First-principles data

| formula | symmetry | case | functional | remark | γ_surf [J/m²] |
|---|---|---|---|---|---|
| uranium copper phosphide (UCu2P2) | P-3m1, trigonal | (11-20) facet, 3.8 Å film | DFT-PBEsol | doubtful | 1.37 |
| intermetallic LaYPt2(010) slab | Amm2, orthorhombic | 3.8 Å film | PET-OMAD-S (machine-learned potential) | - | 1.06 |